First-principles data

When AgCNSe (space group No. 58) (in the AgCNS lattice) is calculated with WC, the calculated smallest direct gap is 2.074 eV.